Calculated properties

PET-OMat-S (machine-learned potential) run on Zr2TaNbGe2 in No. 71, -1.5% biaxial strain in the (001) plane (remark: without LO-TO splitting) finished: maximum zone-center phonon frequency (no LO-TO splitting) = 281 1/cm
r2SCAN run on Cs3H2Br in No. 164 finished: average high-frequency dielectric constant = 2.693, isotropically averaged refractive index n(λ → ∞) = 1.641, linear birefringence (e-ray index minus o-ray index) = 0.009
r2SCAN50 run on cubic BaCl2 finished: calculated bandgap energy = 9.6 eV
r2SCAN run on In4GaPAs4 in R3m, +4.5% biaxial strain in the (0001) plane finished: unit-cell edge length a = 4.420 Å, cell parameter along the c axis = 50.67 Å, density = 4.996 g/cm³, mean distance to the closest neighbouring atom = 2.590 Å, shortest Ga–X distance (X in the first shell) = 2.367 Å, first-shell Ga bond distance (max.) = 2.643 Å
PBEsol run on SrAu2Zn in No. 166, on the lattice of SrRh2Zn finished: D(E) averaged from about 0.2 eV below to about 0.2 eV above EF = 0.390 states/eV per atom, mean Fermi velocity ⟨vF⟩ = 7.973 10⁵ m/s, direction-averaged Drude plasma frequency = 6.048 eV, intraband plasma frequency ωp (E ∥ ab) = 6.939 eV, Drude plasma energy ħω_p along the c axis = 3.664 eV, ρ0λ averaged over transport directions = 13.00 10⁻¹⁶ Ω m²
PBEsol run on Cu2HgPbSSe3 in Cm finished: bulk elastic modulus = 61 GPa
SevenNet-l3i5 (machine-learned potential) run on Mg2ZnCdHf2O8 in Imm2 finished: bulk elastic modulus = 128 GPa
LDA run on LaCoSi2 in No. 63 finished: net spin moment = 0.1 μB/atom
HSE12 run on MoC in No. 63, at 8 GPa finished: calculated bandgap energy = 0.0 eV; vs expt.: MoC (phase not stated) at ambient pressure: band gap 0 eV (a metal, no gap)
rev-vdW-DF2 run on 1T-TaSe2 in P-3m1, +0.8% uniaxial strain along [11-20] finished: D(E) averaged from about 0.2 eV below to about 0.2 eV above EF = 0.540 states/eV per atom, mean Fermi velocity ⟨vF⟩ = 5.037 10⁵ m/s, energy difference ΔE with respect to the unstrained lattice = 0.625 meV/atom, axial stress under uniaxial loading (tensile positive) = 0.999 GPa
WC+SOC run on HfTi2Au in No. 123, on the lattice of HfZr2Au finished: D(E) averaged from about 0.2 eV below to about 0.2 eV above EF = 1.225 states/eV per atom, mean Fermi velocity ⟨vF⟩ = 1.752 10⁵ m/s
rVV10 run on As2S3 in Pnma finished: formation energy from the elements = -0.2 eV atom⁻¹; vs expt.: As2S3 (orpiment, P21/c): formation enthalpy -22.156 kcal/mol (298 K)
WC run on NaLi2AuI4 in I-42m finished: bulk elastic modulus = 18 GPa
HSE06 run on Pd3PtAg2S6 in No. 164, at 16 GPa finished: calculated bandgap energy = 0.7 eV
GW (G0W0@r2SCAN) run on Mg2ZnO3 in P-6m2, +2% biaxial strain in the (0001) plane, other dimensions held finished: calculated bandgap energy = 3.8 eV
LDA run on YNi2SiP in No. 107 finished: D(E) averaged from about 0.2 eV below to about 0.2 eV above EF = 0.427 states/eV per atom
LDA run on SrGe2S3 in No. 164 finished: orientationally averaged effective hole mass (harmonic average) = 0.231 m₀, Voigt–Reuss–Hill shear modulus = 43.52 GPa, Hill-averaged Young's modulus = 108.1 GPa, elastic stiffness constant C11 = 120.9 GPa, elastic stiffness constant C12 = 31.80 GPa
HSE06 run on Hg2ZnSSe2 in No. 44, on the lattice of Cd2ZnSSe2 finished: calculated bandgap energy = 0.7 eV
PET-OMAD-S (machine-learned potential) run on Ga2PN in P4/mmm, +2.4% biaxial strain in the (001) plane finished: energy difference ΔE with respect to the unstrained lattice = 11.69 meV/atom, mean biaxial stress (tension positive) = 5.572 GPa
PBEsol run on Ca2N2S in No. 15, +0.8% uniaxial strain along [010] (remark: without LO-TO splitting) finished: maximum zone-center phonon frequency (no LO-TO splitting) = 1577 1/cm
PBEsol run on TiRuAl5 in P4/mmm finished: bulk elastic modulus = 121 GPa
N12-SX run on Cs4TlCl5 in I4, +2.4% uniaxial strain along [100], other dimensions held finished: calculated lowest direct bandgap = 5.309 eV
DD-RSH-CAM run on KNO2 in No. 8 finished: calculated bandgap energy = 8.5 eV
LDA run on P2O2S in No. 164 finished: D(E) averaged from about 0.2 eV below to about 0.2 eV above EF = 0.190 states/eV per atom
LDA run on Sn3S2Se4 in No. 164 (remark: without LO-TO splitting) finished: maximum zone-center phonon frequency (no LO-TO splitting) = 327 1/cm
r2SCAN run on Y2InCu3O6 in No. 12, at 4 GPa (remark: without LO-TO splitting) finished: maximum zone-center phonon frequency (no LO-TO splitting) = 697 1/cm
vdW-DF3-opt1 run on Ba2ICl3 in No. 8 finished: formation energy from the elements = -2.6 eV atom⁻¹
HLE16 run on Cs2KInCl4 in No. 10 finished: average electron effective mass = 1.01 m₀
PBEsol run on WTaRh6 in P-6m2 (remark: without LO-TO splitting) finished: maximum zone-center phonon frequency (no LO-TO splitting) = 257 1/cm
WC run on AgPd2Sn in No. 99 (remark: doubtful) finished: mean Fermi velocity ⟨vF⟩ = 5.551 10⁵ m/s
r2SCAN run on AgPtCuAl in Pmmm finished: formation energy from the elements = -0.4 eV atom⁻¹
SevenNet-l3i5 (machine-learned potential) run on GdSnAl3 in No. 107 finished: mean atomic volume = 22 Å³ per atom